DFT results

At the HISS level, a Ti interstitial in monoclinic HfO2 (net spin 1 μB at charge +3 and 0 μB at charge +2) (remark: the spin is unsure; a lower electronic state was found; the host also self-traps holes; such values missed their lab check) shows an E_em for hole capture at q = +2 (vertical, if radiative) of 2.75 eV and a vertical optical ionization energy, hole to the valence band, initial charge state +3 of 4.87 eV.

According to HISS, As replacing Si in beta-Si3N4 (P63/m, #176) (net spin 1 μB at charge -2 and 0 μB at charge -3) (remark: it has rearranged away from the named sites; one charge is never the lowest (negative U); such values missed their lab check) has a vertical optical emission energy, conduction band to defect, charge -2 before capture of 0.07 eV, a vertical absorption energy for exciting an electron from the defect at charge -3 to the conduction band of 2.49 eV, an E_em for hole capture at q = -3 (vertical, if radiative) of 4.13 eV and a vertical optical ionization energy, hole to the valence band, initial charge state -2 of 6.56 eV.